According to LDA, the point defect Pb_Sb in strontium palladium antimonide (SrPdSb) in P6₃/mmc (1/8 substitution) has a density of states within about 0.4 eV of the Fermi level of 0.683 states/eV per atom.
According to r²SCAN+rVV10, Ni₅SiSe₂ in I4/mmm has a density of states within about 0.4 eV of the Fermi level of 0.548 states/eV per atom.
At the rev-vdW-DF2 level, Pb substituting for Si in 1T-SiTe2 in P-3m1 (1 in 9) shows a density of states within about 0.4 eV of the Fermi level of 0.510 states/eV per atom.
According to PBEsol, the point defect Sb_V in TiAl3-type VPt₃ (1/8 substitution) has a density of states within about 0.4 eV of the Fermi level of 0.889 states/eV per atom, a spin polarisation near the Fermi level of 15.29 %, a net spin moment of the cell of 3.519 μB and a largest spin moment on one atom of 0.893 μB.
At the r2SCAN level, intermetallic BaCa₂LaAg₄ in R3̄m shows a density of states within about 0.4 eV of the Fermi level of 0.683 states/eV per atom.
According to mBEEF, the neutral point defect V_Zn (4-fold site) in intermetallic Ba₂Au₄Zn₃Ga in P4̄m2 (calculated in a cell of 30 atoms) has a density of states within about 0.4 eV of the Fermi level of 0.463 states/eV per atom.
At the TM level, intermetallic Nb₂CoPt in P4/mmm shows a density of states within about 0.4 eV of the Fermi level of 0.804 states/eV per atom.
At the r²SCAN+SOC level, the point defect Ta_Sr in strontium rhodium boride (SrRh₂B₂) in Fddd (1/8 substitution) shows a density of states within about 0.4 eV of the Fermi level of 0.333 states/eV per atom.
According to r2SCAN, intermetallic TaNiPdAu in F222 has a density of states within about 0.4 eV of the Fermi level of 0.651 states/eV per atom, a shear modulus (Hill average) of 63.22 GPa, a Young's modulus (Hill average) of 173.3 GPa, an energy of mixing from TaPd2Au and TaNi2Au in the I4/mmm structure of 37.58 meV/atom, a Poisson's ratio (Hill average) of 0.371 and a longitudinal speed of sound in a polycrystal of 4.501 km/s.
At the LDA level, a neutral Sb vacancy (site 1 of 3) in Cu11Sb3 in Pm (28-atom cell) shows a density of states within about 0.4 eV of the Fermi level of 0.286 states/eV per atom.
According to BLYP, the neutral point defect V_Ti in intermetallic MgTiCu₄ in P4/mmm (calculated in a cell of 24 atoms) has a density of states within about 0.4 eV of the Fermi level of 0.535 states/eV per atom, a spin polarisation near the Fermi level of 8.00 % and a largest spin moment on one atom of 0.510 μB.
According to r2SCAN, CrIr2Rh in I-4m2 has a density of states within about 0.4 eV of the Fermi level of 0.912 states/eV per atom, a spin polarisation near the Fermi level of 16.85 % and a largest spin moment on one atom of 2.311 μB.
At the LDA level, the point defect Co_Cr in intermetallic TiCr₂ in Fd3̄m (25% Co doping) shows a density of states within about 0.4 eV of the Fermi level of 1.120 states/eV per atom.
According to r²SCAN+SOC, the point defect Ge_Al in zirconium niobium aluminum carbide (ZrNbAlC) in P6₃mc (1/8 substitution) has a density of states within about 0.4 eV of the Fermi level of 0.336 states/eV per atom.
At the HSE06 level, ordered TaWS₀.₅Se₃.₅ in Pm shows a density of states within about 0.4 eV of the Fermi level of 0.344 states/eV per atom.
According to r²SCAN+SOC, the point defect Sn_In (site 1 of 4) in ordered MgIn₄.₅Ga₀.₅ in P4/mmm (11.1% Sn doping) has a density of states within about 0.4 eV of the Fermi level of 0.468 states/eV per atom.